Calculated properties

Compound	Space group	Theory	Remark	Static dielectric constant
Pt2RbSe3	R-3m	PBEsol	doubtful	12